Task: estimate the DFT (PBE) result for SnGe₂O₆ (C2) (-2% biaxial strain in the (010) plane).
Answer: mean electron mass 0.40 electron masses

Q: What does SCAN give for InBN₂ (R3m)?
A: The mean electron mass is 0.19 electron masses.

Q: What does GLLB-SC give for orthorhombic MgGeN₂ (Pna2₁) (+3% uniaxial strain along [010], other dimensions held)?
A: The mean electron mass is 0.27 electron masses.

Task: estimate the DFT (PBE) result for Zr₂Sr₂OSe₅ (Amm2).
Answer: mean electron mass 0.51 electron masses

Q: What does GFN1-xTB (tight binding) give for WMo3S2Se6 (Cm) (remark: doubtful: it relaxed to a cell whose proportions differ from the given one's by over 8%)?
A: The mean electron mass is 0.97 electron masses.

Task: estimate the vdW-DF-C09 result for fluorite CdF₂ (Fm3̄m) (-4.5% uniaxial strain along [110], other dimensions held).
Answer: mean electron mass 0.37 electron masses
Experiment gives unstrained CdF2 (Fm-3m) an electron mass of 0.4 m_e.

Q: What does DFT (PBEsol) give for alpha-TeO₂ (P4₁2₁2) (+3% biaxial strain in the (100) plane, other dimensions held)?
A: The mean electron mass is 0.90 electron masses.

Q: What does mBJ give for TiO₂-II (Pbcn) (-1.5% biaxial strain in the (010) plane) (remark: doubtful)?
A: The mean electron mass is 1.61 electron masses.
Measurements on unstrained TiO2 (anatase, I41/amd) find an electron mass of 1 m_e (smallest effective mass, slightly oxygen-deficient).

Task: estimate the AM05 result for ScBi₃O₆ (scandium bismuth oxide) (P3̄m1).
Answer: mean electron mass 0.56 electron masses

Q: What does DFT (PBEsol) give for Cs2NaBiBr6 (Fm-3m)?
A: The mean electron mass is 0.41 electron masses.

Task: estimate the DFT (PBEsol) result for Al₂InSb₂As (P3m1) (at 6 GPa).
Answer: mean electron mass 0.08 electron masses

Q: What does DFT-LDA give for Al₅P₂As₂Sb (Imm2)?
A: The mean electron mass is 0.34 electron masses.

Task: estimate the DFT (PBE) result for Ge₂N₂O (Imm2) (-3% uniaxial strain along [010]).
Answer: mean electron mass 0.33 electron masses

Task: estimate the mBJ result for ordered Sn₀.₂₅Si₀.₇₅O₂ (C2).
Answer: mean electron mass 1.19 electron masses

Task: estimate the GLLB-SC result for CdHgZnTe3 (Cm).
Answer: mean electron mass 0.05 electron masses

Q: What does vdW-DF-C09 give for Si₂GeO₆ (C2) (+0.8% biaxial strain in the (001) plane)?
A: The mean electron mass is 0.60 electron masses.

Task: estimate the DFT (PBE) result for YTaO4 (P21) (+1.6% biaxial strain in the (001) plane).
Answer: mean electron mass 1.43 electron masses

Q: What does r2SCAN meta-GGA give for Na₃LiNb₄O₁₂ (sodium lithium niobium oxide) (C2) (+0.75% biaxial strain in the (001) plane)?
A: The mean electron mass is 3.25 electron masses.

Task: estimate the revPBE+D3(BJ) result for InGaAlAs₃ (indium gallium aluminum arsenide) (P3m1).
Answer: mean electron mass 0.04 electron masses

Task: estimate the DFT (PBEsol) result for Pb3HfZr2O9 (Cmmm) (remark: doubtful).
Answer: mean electron mass 0.27 electron masses

Q: What does DFT (PBE) give for GaInO₃ (gallium indium oxide) (R3c) (+3% biaxial strain in the (0001) plane)?
A: The mean electron mass is 0.14 electron masses.

Task: estimate the DFT (PBEsol) result for an atomically thin sheet of ordered InTe₀.₅Se₀.₅ (-1% biaxial strain in its plane).
Answer: mean electron mass 0.41 electron masses

Task: estimate the r2SCAN meta-GGA result for ordered Ge₀.₅Si₀.₅O₂ (Pmn2₁) (+3% shear strain between [001] and [100]).
Answer: mean electron mass 0.40 electron masses

Task: estimate the DFT-LDA result for Ag2SeBr6 (Fm-3m).
Answer: mean electron mass 0.24 electron masses

Task: estimate the DFT (PBE) result for ordered Sn₀.₂₅Si₀.₇₅S₂ (C2) (+3.6% shear strain between [010] and [001]).
Answer: mean electron mass 0.61 electron masses

Task: estimate the mBJ result for NaLiNb₂O₆ (sodium lithium niobium oxide) (R3) (+3.6% biaxial strain in the (0001) plane) (remark: doubtful: the k-points may have missed a band edge, or a crossing of bands).
Answer: mean electron mass 1.40 electron masses

Q: What does mBJ give for K2CaC2O6 (R-3m) (-1.5% biaxial strain in the (0001) plane)?
A: The mean electron mass is 1.28 electron masses.

Q: What does PBE+D3 give for ordered AlSe₀.₅S₀.₅ (R3m)?
A: The mean electron mass is 0.47 electron masses.

Task: estimate the DFT (PBE) result for ZrGeO4 (I-4m2).
Answer: mean electron mass 0.62 electron masses

Q: What does PBE+D3(BJ) give for GaAlPAs (Pmc2₁) (+2.4% shear strain between [001] and [010])?
A: The mean electron mass is 0.24 electron masses.

Task: estimate the DFT (PBE) result for an atomically thin sheet of ordered In₀.₇₅Ga₀.₂₅Se.
Answer: mean electron mass 0.17 electron masses

Q: What does r2SCAN meta-GGA give for ordered Si₀.₅Ge₂.₅N₄ (Pm)?
A: The mean electron mass is 0.29 electron masses.